In and Gd co-doped wurtzite AlN (4.17% and 4.17% of cation sites, respectively) (unstressed, one Al<sub>44</sub>In<sub>2</sub>Gd<sub>2</sub>N<sub>48</sub> SQS, uniform polarity inversion across the flat-layer hexagonal state) was studied in DFT (LDA) (remark: not checked against measurements), where its ΔE<sub>sw</sub> (switching barrier) equals 212.5 meV per formula unit, its energy offset of the reversed-polarization state from the starting state, without dopant migration equals 2.1 meV per formula unit and its ½ΔP on switching, c-axis component equals 131.1 μC/cm2.